First-principles data

We ran LAK on r2SCAN geometries on a Zn atom (bonded to 4 O; 3.67 Å from the defect) at interstitial H (charge -1; as a hydroxyl; nearest metals Ga at 2.5 Å, Zn at 2.6 Å, Zn at 2.7 Å, Ga at 2.7 Å and Ga at 3.6 Å) in amorphous Ga-Zn-O with Ga:Zn = 1:1 (remark: such values missed their lab check; a learned potential made the glass; metals trap two of the electrons; includes a lasting rearrangement of the glass) and found that its ⁶⁷Zn quadrupolar coupling constant C_Q is -14.3 MHz.